## intermediate in the aqueous oxidation of the Si-Ge bond of SiH(GeH3)(OH)-GeH3 (a cluster model of SiGe) by peracetic acid with HF, 3 further explicit waters, etchant at 1 mol/L, its parts already together, multistep oxidation; at this point: adduct
ωB97M-V/SMD//B3LYP-D4 results
Si-Ge Wiberg bond order (bond to the leaving group): 0.87
intrinsic atomic orbital charge on the central Si: 0.86 e
intrinsic atomic orbital charge on the leaving Ge: 0.15 e

## 1st TS for Si-Ge cleavage with HF2⁻(aq) as the etching species and the Si(GeH3)(OH)F-GeH3 cluster standing in for SiGe, 3 further explicit waters, etchant at 1 mol/L, associative path; at this point: Si-F forms
ωB97M-V/SMD//B3LYP-D4 results
Si-Ge Wiberg bond order (bond to the leaving group): 0.91
intrinsic atomic orbital charge on the central Si: 1.22 e
intrinsic atomic orbital charge on the leaving Ge: 0.16 e
Si-F Wiberg bond order (forming bond): 0.20

## first transition state in the aqueous oxidation of the Si-Ge bond of SiH(GeH3)2-GeH3 (a cluster model of SiGe) by H2O2 with NH3, 3 further explicit waters, etchant at 1 mol/L, its parts already together, multistep oxidation; at this point: Si-O forms
ωB97M-V/SMD//B3LYP-D4 results
Si-Ge Wiberg bond order (bond to the leaving group): 0.97
intrinsic atomic orbital charge on the central Si: 0.26 e
intrinsic atomic orbital charge on the leaving Ge: 0.23 e
Si-O Wiberg bond order (forming bond): 0.18

## 1st intermediate of Si-Ge cleavage by aq. HF2⁻ (Si(OH)2F-GeH3, cluster model for SiGe), 3 further explicit waters, etchant at 1 mol/L, associative path; at this point: adduct
ωB97M-V/SMD//B3LYP-D4 results
Si-Ge Wiberg bond order (bond to the leaving group): 0.85
intrinsic atomic orbital charge on the central Si: 1.63 e
intrinsic atomic orbital charge on the leaving Ge: 0.10 e

## intermediate on the aqueous H2O2 oxidation pathway for the Si-Ge bond of the Si(GeH3)(OH)F-GeH3 cluster representing SiGe, 3 further explicit waters, etchant at 1 mol/L, multistep oxidation; at this point: adduct
ωB97M-V/SMD//B3LYP-D4 results
Si-Ge Wiberg bond order (bond to the leaving group): 0.86
intrinsic atomic orbital charge on the central Si: 1.22 e
intrinsic atomic orbital charge on the leaving Ge: 0.13 e

## transition state 2 in the aqueous-phase scission of the Si-Ge bond of SiH(GeH3)(OH)-GeH3, a cluster model of SiGe, by the HF2⁻ anion accompanied by NH4⁺, 3 further explicit waters, etchant at 1 mol/L, its parts already together, associative path; at this point: Si-Ge breaks
ωB97M-V/SMD//B3LYP-D4 results
Si-Ge Wiberg bond order (bond to the leaving group): 0.25
intrinsic atomic orbital charge on the central Si: 1.23 e
intrinsic atomic orbital charge on the leaving Ge: -0.34 e

## second transition state in the aqueous oxidation of the Si-Ge bond of SiH(GeH3)(OH)-GeH3 (a cluster model of SiGe) by H2O2 with HF, 3 further explicit waters, etchant at 1 mol/L, its parts already together, multistep oxidation; at this point: Ge-O forms, Si-Ge breaks, O-O breaks and 3 H transfers
ωB97M-V/SMD//B3LYP-D4 results
Si-Ge Wiberg bond order (bond to the leaving group): 0.66
intrinsic atomic orbital charge on the central Si: 0.92 e
intrinsic atomic orbital charge on the leaving Ge: 0.13 e

## the first transition state in the aqueous cleavage of the Si-Ge bond of Si(GeH3)(OH)2-GeH3 (a cluster model of SiGe) by HF2⁻, 4 further explicit waters, etchant at 1 mol/L, associative path; at this point: Si-F forms
ωB97M-V/SMD//B3LYP-D4 results
Si-Ge Wiberg bond order (bond to the leaving group): 0.88
intrinsic atomic orbital charge on the central Si: 1.21 e
intrinsic atomic orbital charge on the leaving Ge: 0.14 e
Si-F Wiberg bond order (forming bond): 0.23